Computed values

alpha-ruthenium tetraphosphide(010) slab, 7.0 Å film; HSEsol; calculated band gap: 0.68 eV [expt.: bulk RuP4 (r, CdP4 type, P21/c): band gap = 0.38 eV (powder, 300 to 500 K, thermal gap, twice the resistivity activation energy, resistivity vs temperature)]
SnGe5Se3Te2S [Cm]; DFT-r2SCAN (remark: doubtful: it includes the strain energy of another functional's geometry); energy of mixing ΔE_mix (reference states: SnGe5Se3Te3 and SnGe5Se3S3, both in space group Cm): 4.496 meV/atom
Sc6Te5BrS6 [Imm2], middle pair; DFT-PBEsol (remark: doubtful); pair binding energy (negative = bound): 0.015 eV
Ti5Mo3 [Pmm2]; PET-OMAD-S (machine-learned potential); E_f: -0.07 eV atom⁻¹
RhCu5(110) slab [P4/mmm], 3.7 Å film; DFT-HSE06; calculated band gap: 0.00 eV
Sn3Ge7Si2 [P3m1], substitutional aluminum impurity at the tin site (Al_{Sn}) (next to 1 Ge and 3 Sn), 1 in 9; DFT-PBEsol (remark: doubtful); electronic density of states near the Fermi level (within about 0.4 eV): 0.135 states/eV per atom
WMo2Al8 [C2/m]; DFT-PBEsol (remark: without LO-TO splitting); highest Γ-point phonon frequency: 415 1/cm
Y3Sc7, (100) film, about 8 Å thick ({110} on the underlying cubic axes), with Hf for the outermost Sc; DFT-r2SCAN; electronic density of states near the Fermi level (within about 0.2 eV): 1.599 states/eV per atom
AsOF [P2_1/c], substitutional phosphorus impurity at the arsenic site (P_{As}), 1 in 8; MACE-MPA-0+D3(BJ) (machine-learned potential) (remark: doubtful: it relaxed to a cell whose proportions differ from the given one's by over 8%); energy of substitution: -1.02 eV
Li5Cu [Amm2]; DFT-HSE06; E_f: 0.02 eV atom⁻¹
Ca2Zr3O8(100) slab [C2/m], 5.2 Å film; DFT-HSE06; calculated smallest valence-to-conduction band gap at the same k-point: 4.709 eV
Ag4Zn3(100) slab [I4/mmm], 4.6 Å film; DFT-PBEsol; E_surf: 1.24 J/m^2
Rh2PdZn9 [P4/mmm], neutral palladium-site vacancy (V_{Pd}), 48-atom cell; DFT-PBEsol; electronic density of states near the Fermi level (within about 0.4 eV): 0.363 states/eV per atom
CrIr4(001) slab [I4/m], 9.4 Å film; PBEsol+DMFT; calculated band gap: 0.00 eV
ZrSHBr, neutral zirconium-site vacancy (V_{Zr}) in a sheet, 48-atom cell; DFT-r2SCAN; height difference Δz between the highest and lowest atoms: 3.850 Å; average outward movement of the atoms coordinating the defect site: -1.608 Å; largest displacement of a host atom: 2.407 Å
Sr2Li2CuAgO4 [C2]; DFT-r2SCAN; E_f: -1.83 eV atom⁻¹
Hf2Zr3TiFeSe2 [Cm]; mBEEF (remark: doubtful: it includes the strain energy of another functional's geometry); energy of mixing ΔE_mix (reference states: Hf3Zr3FeSe2 and Zr3Ti3FeSe2, both in space group P31m): 16.86 meV/atom
La2Y3Pt2 [P-1]; DFT-PBEsol; unit-cell edge length a: 3.726 Å; lattice parameter b: 6.501 Å; cell length c: 8.636 Å; mass density: 8.189 g/cm³; mean nearest-neighbor separation: 2.894 Å; mean bond length at the Pt site for 7-fold coordination: 2.928 Å
SrBi2Al2O7 [R32], neutral bismuth-site vacancy (V_{Bi}), 48-atom cell; DFT-r2SCAN; total spin moment per cell: 3 μ_B; largest local spin magnetic moment μ_spin: 0.733 μ_B
La6RhSn2 [P31m], neutral lanthanum-site vacancy (V_{La}) (12-fold site), 27-atom cell; DFT-r2SCAN; average outward movement of the atoms coordinating the defect site: -0.036 Å; largest displacement of a host atom: 0.532 Å
TaNb2Mo3 [Amm2], (010) surface, 9.6 Å film; DFT-HSE06 (remark: doubtful: it includes the strain energy of another functional's geometry); E_surf: 3.31 J/m^2
Sn5Te6 [C2/m], substitutional selenium impurity at the tellurium site (Se_{Te}) (site 1 of 2), 1 in 18; DFT-PBEsol; electronic density of states near the Fermi level (within about 0.4 eV): 0.482 states/eV per atom
Ta2VMoC2 [P3m1], neutral vanadium antisite on the molybdenum site, 24-atom cell, from the pure elements; r2SCAN+SOC (remark: doubtful: it includes the strain energy of another functional's geometry); energy of formation: -0.46 eV
Au2Cu(001) slab [I4/mmm], 11.4 Å film; HSEsol+SOC (remark: doubtful: it includes the strain energy of another functional's geometry); E_surf: 1.04 J/m^2
Fe3Pt4In [Pmmm]; PBEsol+DMFT; maximum dynamically screened moment of a d shell in the paramagnetic state: 2.726 μ_B; max. instantaneous d moment: 2.891 μ_B
Ti2TeSe6, substitutional vanadium impurity at the tellurium site in a sheet, 1 in 5; DFT-HSE06 (remark: doubtful); calculated largest spacing between adjacent energy levels near the Fermi level: 0.565 eV; calculated E_gap (HOMO-LUMO): 0.565 eV
Al6Te5Se, two-dimensional structure; WC (remark: doubtful); CBM depth below vacuum: 3.38 eV
YSc2In3N6 [Pmmm], substitutional phosphorus impurity at the nitrogen site (P_{N}) (next to 2 In and 4 Sc), 1 in 12; SevenNet-l3i5 (machine-learned potential); energy of substitution: 1.52 eV
ZnIr2Pd5 [Imma]; BEEF-vdW; calculated band gap: 0.00 eV
ordered In0.5Al0.5P0.5Sb0.5(010) slab [Cc], 4.2 Å film; DFT-HSE06; E_surf: 0.48 J/m^2
LaCoC(001) slab [P2_1/c], 11.1 Å film; DFT-r2SCAN; calculated band gap: 0.00 eV
LiZnCdGaSe4 [I-4]; DFT-PBEsol; mass density: 4.906 g/cm³; mean nearest-neighbor separation: 2.466 Å; unit-cell edge length a: 5.868 Å; cell length c: 11.21 Å; mean bond length at the Zn site for 4-fold coordination: 2.443 Å; mean bond length at the Cd site for 4-fold coordination: 2.625 Å